{"formula": "CeNi2Si2", "sg": "I4/mmm", "xc": "r2SCAN", "bulk modulus K [GPa]": 138}
{"formula": "Sc2GeAt2", "sg": "R-3m", "xc": "r²SCAN+rVV10", "bulk modulus K [GPa]": 32}
{"formula": "La4PdPt2", "sg": "C2/m", "xc": "r2SCAN", "bulk modulus K [GPa]": 49}
{"formula": "Ca2RuZn2", "sg": "Immm", "xc": "r2SCAN", "bulk modulus K [GPa]": 50}
{"formula": "Li2ZrSe3", "sg": "C2/m", "xc": "r2SCAN", "bulk modulus K [GPa]": 42}
{"formula": "CaMnFeP2", "sg": "I-4m2", "xc": "r2SCAN", "bulk modulus K [GPa]": 52}
{"formula": "SrAu8Bi3", "sg": "R3m", "xc": "r2SCAN", "bulk modulus K [GPa]": 94}
{"formula": "La2Ni3AgGa4", "sg": "P-4m2", "xc": "r2SCAN", "bulk modulus K [GPa]": 101}